Computed values

According to r2SCAN-D4//ωB97X-D3(BJ), gaseous Zn(OH)(iPr-amd) (name: (N,N'-diisopropylacetamidinato)(hydroxo)zinc) (remark: not checked against measurements; the ion is at best metastable; a dipole-bound anion wouldn't show in this basis) has an adiabatic electron affinity of -0.06 eV. According to r2SCAN+rVV10//rev-vdW-DF2, CH3NC(CH3)NCH* + O* -> CH3NC(CH3)NC* + OH* on Rh (111) (remark: the same calculation in rev-vdW-DF2 missed its lab check; the slab's lower magnetic state isn't used) has an activation barrier from the separately adsorbed reactants of 1.59 eV. At the scalar-relativistic r2SCAN level, an isolated neutral Be–C atom pair (lowest-energy state found, zero impact parameter, as a function of c.m. collision energy) (remark: not checked against measurements) shows a distance of closest approach (at 1000 eV) of 0.1582 Å and a distance of closest approach (at 3000 eV) of 0.0754 Å. At the r2SCAN+rVV10 level, N2O adsorbed on θ-TaN(0001), with a full layer of NH in the places of the next N (coverage 1.12 per nm², reacted: split into N2 (unbound) and O (on Ta), 1 N-O bond opened) (remark: not checked against measurements; an idealized termination; other products may be lower) shows a reactive adsorption energy from the gas (negative if exothermic) of -3.15 eV.